{"formula": "(CH₃)₃CNH₂(ad) → (CH₃)₃CNH(ad) + H(ad) on EtCp/Mo(110) (EtCp precoverage 2.3 × 10¹⁴ cm⁻²)", "case": "1.75 nm² surface supercell", "xc": "rev-vdW-DF2", "d(N–H) at the transition state for the bond being cleaved [Å]": 1.38, "magnitude of the imaginary frequency at the transition state in the rigid-slab approximation [cm-1]": 1314, "q_ads(TS), net Bader charge [e]": -0.35, "ΔE_ZPE‡ for the forward reaction [eV]": -0.19}